Computed values

| formula | symmetry | case | functional | remark | formation energy [eV per atom] |
|---|---|---|---|---|---|
| MgTa2O6 | C2/m | - | WC | doubtful: it includes the strain energy of another functional's geometry | -2.8 |
| LaMn6Sn4Ge2 | P6/mmm | - | MACE-MPA-0 (machine-learned potential) | - | -0.2 |
| In2Al2BP5 | Cm | - | PET-OMat-S+D3(BJ) (machine-learned potential) | - | -0.3 |
| Sn<sub>3</sub>S<sub>4</sub>Se<sub>2</sub> | #146 | - | r2SCAN+D3(BJ) | - | -0.5 |
| WMo4Se10 | Cm | sheet, 1 layer | r2SCAN+D3(BJ) | - | -0.6 |
| La<sub>2</sub>YGa<sub>6</sub> | #166 | - | DFT-r2SCAN | - | -0.8 |
| Rb2LiLuCl6 | Fm-3m | - | DFT-r2SCAN | - | -2.4 |
| Pd<sub>6</sub>MgIn | #65 | - | DFT-r2SCAN | - | -0.5 |